Computed values

PET-MAD-S 1.6+D3(BJ) (machine-learned potential) run on Cd2TeSe (P-4m2) finished: volume = 31.4 Å³ per atom
GGA-PBE run on TaTiSi2(11-20) (P-6m2), 4.4 Å thin film finished: WF = 3.20 eV
optB88-vdW run on InGaSe2 (P63mc) finished: directional harmonic mean hole mass ⟨1/m_h*⟩⁻¹ = 0.122 m_0
revPBE run on Sn3Ge3SeS2Te3 (Cm), (010) surface, 6.2 Å film (remark: doubtful: it includes the strain energy of another functional's geometry) finished: surface formation energy = 0.29 J/m2
GGA-PBEsol run on Y3Si2I (P-3m1) finished: cell parameter a = 4.135 Å, c-axis length = 10.61 Å, volumetric mass density = 4.755 g/cm^3, ⟨d_NN⟩ = 2.878 Å, separation of the closest pair of atoms = 2.772 Å
GGA-PBEsol run on Na2SrGeS4 (I-42m) finished: electron effective mass = 0.51 m_0
GGA-PBEsol run on Sr4Te3Se (Pm-3m) finished: incompressibility = 37 GPa
GGA-PBEsol run on AlIn6As7 (I-4m2), neutral interstitial As (As(i)), 28-atom simulation cell finished: theoretical HOMO-LUMO gap = 0.000 eV
GGA-PBE run on BiFe2AlO6 (R3), neutral Fe interstitial, 40-atom cell (remark: doubtful: the moment doesn't fit the electron count, so bands are partly filled on this k-mesh) finished: total spin magnetic moment of the cell = 2.435 Bohr magnetons, highest spin moment of any atom = 3.717 Bohr magnetons
LDA run on PbSn2Si (P2_1/m), As replacing Pb (As(Pb)), sublattice concentration 1/8 finished: density of electronic states g(E) within roughly 0.4 eV on either side of the Fermi level = 0.150 states/eV per atom
WC run on zirconium nitride (P6_3/mmc) finished: density of electronic states g(E) within roughly 0.2 eV on either side of the Fermi level = 0.302 states/eV per atom
HSEsol run on CuBiSeO (P4/nmm) finished: theoretical E_g (direct) = 1.095 eV
r²SCAN run on LaThZn (Ima2) finished: density of electronic states g(E) within roughly 0.4 eV on either side of the Fermi level = 1.082 states/eV per atom, highest Gamma-point phonon wavenumber of the calculated cell = 176.2 1/cm, excess enthalpy over a mechanical mixture of I4/mcm Th2Zn and I4/mcm La2Zn = 40.84 meV atom⁻¹
rigid-ion Morse (force field) run on MgCo3O4 (C2/m) (remark: not the ground state) finished: volume = 9.5 Å³ per atom
GGA-PBE run on Pt2Sr (Fd-3m), neutral Pt vacancy (V(Pt)), 24-atom simulation cell finished: density of electronic states g(E) within roughly 0.4 eV on either side of the Fermi level = 0.555 states/eV per atom
SCAN run on zinc-blende aluminum nitride(110), 6.2 Å thin film finished: IP = 5.97 eV [experimental value: AlN (P63mc): ionisation energy = 9.5 eV (air-exposed epitaxial film, unchanged after sputter and anneal, synchrotron ARUPS)]
PBE+D3(BJ) run on PtHfSe3Te (P3m1), -1% biaxial strain in the (0001) plane finished: density of electronic states g(E) within roughly 0.4 eV on either side of the Fermi level = 0.235 states/eV per atom
GGA-PBE run on NiRuGe4(11-20) (R-3m), 4.1 Å thin film finished: surface formation energy = 0.88 J/m2
GGA-PBE run on La5YO9 (P3m1), neutral La vacancy (site 4 of 5), 45-atom cell, from the pure elements finished: defect formation enthalpy ΔH_f = 11.92 eV
PBE+D3(BJ) run on BiSbTe3 (R3m), atomically thin sheet, 1L nanosheet finished: directional harmonic mean hole mass ⟨1/m_h*⟩⁻¹ = 0.369 m_0
GGA-PBE run on AuNi2 (C2/m) finished: density of electronic states g(E) within roughly 0.2 eV on either side of the Fermi level = 1.548 states/eV per atom, spin polarization near the Fermi level = -75.08 %, highest spin moment of any atom = 0.714 Bohr magnetons
LDA run on Ga3InN4 (Cm), (010) surface, 8.3 Å film finished: IP = 5.78 eV
SevenNet-l3i5+D3(BJ) (machine-learned potential) run on AuNa3O (Pm-3m) finished: volume = 18.6 Å³ per atom
PBEsol0 run on AlKTe2 (I4/mcm) finished: theoretical energy gap = 2.96 eV
r²SCAN run on cubic barium chloride(111) (Fm-3m), 17.1 Å thin film finished: surface formation energy = 0.22 J/m2
GGA-PBEsol run on NbSiC2(11-20) (P6_3mc), 6.4 Å thin film finished: electron affinity χ = 3.69 eV
GGA-PBE run on KNaNb2O6 (R3) finished: highest Gamma-point phonon wavenumber of the calculated cell = 883.0 1/cm, excess enthalpy over a mechanical mixture of R3c NaNbO3 and R3c KNbO3 = 10.49 meV atom⁻¹
PET-OMat-S (machine-learned potential) run on Pt2Ge (P31m), neutral Ge vacancy (V(Ge)) (site 1 of 2), 27-atom host supercell, Ge-rich regime finished: defect formation enthalpy ΔH_f = 1.96 eV
r²SCAN run on Pb3C2Ge(11-20) (P3m1), 6.0 Å thin film finished: WF = 3.67 eV
LDA run on Zn3Ni3Ge2 (Pmm2), Si replacing Ge (Si(Ge)) (site 1 of 2), with 12.5% silicon finished: density of electronic states g(E) within roughly 0.4 eV on either side of the Fermi level = 0.414 states/eV per atom
vdW-DF-cx run on Bi2SO5 (Aem2), neutral H interstitial (H(i)), 32-atom simulation cell finished: theoretical largest spacing between adjacent energy levels near the Fermi level = 2.035 eV, theoretical HOMO-LUMO gap = 0.000 eV
MACE-MPA-0 (machine-learned potential) run on CoPd (C2/m), (001) surface, 8.7 Å film finished: surface formation energy = 1.71 J/m2